{"formula": "K2MnNp2Se6", "sg": "C2/m", "xc": "r2SCAN+rVV10", "quadrupole coupling size (Mn) [MHz]": 8.38, "highest NQR line (Mn) [MHz]": 2.30}